Calculated properties

Ba2 Pt1 Se1 (R-3m); PET-OMat-S+D3(BJ) (machine-learned potential); lowest optical phonon at the zone centre (negative if imaginary): 65.68 cm⁻¹; mean lattice thermal conductivity at 300 K: 2.704 W/(m K); lattice thermal conductivity across the c axis at 300 K: 2.643 W/(m K); lattice thermal conductivity along the c axis at 300 K: 2.825 W/(m K); mean lattice thermal conductivity at 300 K with a single isotope of each element: 2.719 W/(m K)
Cu1 Ga1 Te4 Zn2 (I-42m), (100) in-plane biaxial strain of +1.6%; r2SCAN; lowest optical phonon at the zone centre (negative if imaginary): 59.13 cm⁻¹